{"compound": "near-interface O vacancy in SiO₂/4H-SiC(1-100)", "system": "d = 2.6 Å from interface 2 into a-SiO₂, local coordination 2 × Si", "method": "HISS", "remark": "one site in one model; the same calculation in HSE06 missed its lab check", "(+2/0) charge transition level above the VBM of 4H-SiC [eV]": 0.48}